## amorphous indium gallium zinc oxide with an atomic ratio of In:Ga:Zn = 1:1:2, O atom (bonded to 3 In and 1 Zn; 2.81 Å from the defect) at an O vacancy (charge +2; the missing O was bonded to 2 In and 2 Zn; nearest metals Zn at 2.3 Å, In at 2.3 Å, In at 2.4 Å, Zn at 2.9 Å and Zn at 3.2 Å)
LAK on r2SCAN geometries results
remark: such values missed their lab check; a learned potential made the glass; includes a lasting rearrangement of the glass
C_Q(¹⁷O): 1.84 MHz

## rutile SnO2 (space group P42/mnm), In on Sn's site, net spin 2 μB at charge +1 and 1 μB at charge 0
DD-r2SCAN results
remark: from an extrapolated curve; such barriers missed their lab check, and real ones can be far lower
height of the crossing point above the initial-state minimum in the configuration coordinate diagram, electron capture at q = +1: 0.50 eV
Marcus barrier height for electron trapping at the defect with charge +1: 0.57 eV
E_b,p (classical, CC diagram, q = 0 before capture): 0.02 eV
Marcus-theory energy barrier to hole capture, initial charge 0: 0.03 eV

## RuAl (space group Pm-3m), random substitution of aluminum by hafnium, c = 2.8/100 per lattice site, or 6% relative to Al sites only
PBEsol results
typical d_NN(Hf–Hf): 4.71 Å
typical distance d(Hf–Al) to the closest Al atom: 2.97 Å
typical distance d(Hf–Ru) to the closest Ru atom: 2.64 Å
typical d_NN(Al–Al): 2.96 Å
typical distance d(Al–Ru) to the closest Ru atom: 2.57 Å
typical d_NN(Ru–Ru): 2.94 Å

## polar orthorhombic (Pca21) Hf0.5Zr0.5O2 with Na on 6.25% of the cation sites and compensating vacancies on 4.69% of the O sites, stress-free, one quasi-random Hf15Zr15Na2O61 cell
r2SCAN results
remark: linear only in small fields
ε_r^S (static, mean): 27.0
static dielectric tensor component ε_11 at fixed strain, with 1 along the long axis a: 21.7
ε_b at fixed strain (static): 24.5
static dielectric constant along the polar c axis at fixed strain: 34.8

## antipolar o-ZrO2 (Pbca) with 6.25% In cation substitution compensated by 1.56% vacancies on the O sublattice, Zr30In2O63 SQS supercell, one configuration, matched to the polar phase's (001) plane at 0% biaxial strain, own lowest-energy orientation
r2SCAN+rVV10 results
remark: not checked against measurements
calculated E_g (counting any defect levels): 3.82 eV

## W substituting for Ni at the Σ9 (221)[1-10] symmetric tilt grain boundary in CsCl-type NiAl, 1.35 solute atoms per nm²
RPBE results
remark: not checked against measurements; a lower structure may exist
lowest segregation energy relative to the same kind of site in bulk NiAl (negative if bound): -0.64 eV

## the reactant complex of the gas-phase ligand exchange Sc(acac)3 + BH3 → ScH(acac)2 + BH2OC(CH3)(CHC(CH3)(O)), singlet; acac: acetylacetonate
PW6B95-D3(BJ)//ωB97X-D3(BJ) results
remark: not checked against measurements
enthalpy change from the free reactants at 298 K: -65.3 kJ mol⁻¹

## monoclinic ZrO2(001) hydroxylated to 7.5 bridged OH groups/nm², C atom (in C6H16HfN2; bonded to 2 H, N and C; one of 2 alike) of the adsorbed product of the step O-H* + O-Hf(NEtMe)3* → (O)2Hf(NEtMe)2* + HNEtMe (earlier: Hf(NEtMe)4 binds at O-H and loses NEtMe as HNEtMe), 0.93 nm⁻² coverage
r2SCAN ΔSCF on r2SCAN+rVV10 geometries results
remark: not checked against measurements; the product may have lower forms
C 1s binding energy shift relative to C bonded to 2 H, N and C in gas-phase Hf(NEtMe)4: -0.49 eV
initial-state component of the C 1s CLS relative to C bonded to 2 H, N and C in gaseous TEMAH: 0.56 eV
C 1s final-state shift ΔE_fs, referenced to C bonded to 2 H, N and C in the free Hf(NEtMe)4 molecule: -1.05 eV

## As on Ga's site with added H near the interface of Al2O3 on cation-terminated In0.5Ga0.5As(001), 3.1 Å into the In0.5Ga0.5As from interface 1, the upper cation-terminated (001) face of In0.5Ga0.5As against Al2O3
HISS results
remark: one site in one model; the passivant doesn't stay bonded at the defect; not checked against measurements
energy change upon passivation, with atoms supplied by or released as H2 molecules and the Fermi energy at the center of the In0.5Ga0.5As bandgap (negative when exothermic): 0.13 eV

## elementary step SiHCl3* → SiHCl2* + Cl* on CoSi2(111) (Si termination) with N,N'-diisopropylacetamidinate pre-adsorbed at 1.3 per nm², 1.49 nm² cell, iPr-amd: N,N'-diisopropylacetamidinate
harmonic transition-state theory on optB88-vdW//rev-vdW-DF2 results
remark: the same calculation in rev-vdW-DF2 missed its lab check on clean surfaces' barriers
log10 k_fwd (s⁻¹) at 200 °C: 1.5
log10 k_fwd (s⁻¹) at 300 °C: 3.3
log10 k_fwd (s⁻¹) at 400 °C: 4.6
log10 of the reverse rate constant in s⁻¹ at 300 °C, per site at unit coverages: -3.9
decadic logarithm of the reactive sticking coefficient at 300 °C in the absence of blocking by the layer: -8.1

## clean h-La2O3(0001) surface, ordered monolayer of the sulfonic acid C12H26O3S (R-SO3H → RSO3* + H*, R = dodecyl, H* on a surface anion), molecules packed at 4.99 per nm², 2 to a cell
rev-vdW-DF2 results
remark: this kind of calculation missed its lab check; such changes were mostly too negative; includes a rearrangement of the surface
work function change upon coating (vacuum level shift, no band bending): -1.27 eV

## monoclinic HfO2 (space group P21/c), Lu-Sn pair (Lu_Hf–Sn_Hf), charge +1, spin 1, about C1 symmetry, nucleus: Lu with 7 O at 2.19 to 2.38 Å, part of the defect, 2.23 Å from the atom with the most spin
HSE06 results
∫(ρ↑ − ρ↓) dV over the atom's Voronoi cell: 0.008 electrons
site-projected net spin of p character (PAW sphere): 0.003 electrons
d contribution to the site's PAW-sphere spin magnetisation: -0.001 electrons
f-orbital spin population in the atom's PAW sphere: 0.007 electrons

## amorphous-phase GeSe, reaction Ge-Ge + H2 → Ge-H + H-Ge of one molecule with one Ge-Ge bond, FS, typical 2.55 Å Ge–Ge bond with attacked Ge (2 Se, 2 Ge) and leaving Ge (3 Se, 1 Ge, angles to the bond 105°, 115°, 132°)
r2SCAN+rVV10 results
remark: a learned potential made the glass
d(Ge_attacked–Ge_leaving): 3.81 Å
distance from the molecule-derived attacking H to the attacked Ge site: 1.54 Å
d(H_attacking–H_transferred): 2.02 Å
Ge···H distance (leaving atom to transferred atom): 1.52 Å

## O vacancy in the vicinity of the a-Al2O3/a-ZrO2 interface, 0.6 Å into the amorphous ZrO2 from interface 1, total charge 0, reaction: the O vacancy + H2 → 2 H on its cations
r2SCAN results
remark: one path at one site in one model; the H2 is bound to the site; an end point may not be fully relaxed; more than one step, with one saddle converged; not checked against measurements
energy of the transition state with respect to the neutral site plus free H2: 0.49 eV

## InGaZnO4 (R3m) with Lu on 11.1% of the Zn sites (1.4×10²¹ cm⁻³), crystal with Ga and Zn in separate layers, periodic array of neutral dopants, at the undoped r2SCAN lattice, no spin-orbit coupling
LAK on r2SCAN geometries results
remark: the same calculation in HSE06 missed its lab check
shift of the absorption onset to higher energy on filling the rigid bands of the undoped host with as many electrons: 1.323 eV
optical effective mass m*_opt from rigidly filling the undoped host's conduction band with as many electrons: 0.466 m_e
bare plasma frequency ω_p of the pristine host under rigid-band n-type doping to the same carrier density: 2.01 eV

## a C vacancy with added H near the interface of nitrided SiO2 on the polar faces of 4H-SiC, 3.8 Å into the 4H-SiC from interface 1, the Si face, (0001), of 4H-SiC against nitrided SiO2
r2SCAN results
remark: one site in one model; shallow levels aren't counted; the passivant doesn't stay bonded at the defect; the defect moves or rebonds away from this site
q(E_F = E_VBM), 4H-SiC: 3 e
thermodynamically stable charge state with the Fermi level at the 4H-SiC CBM: -1 e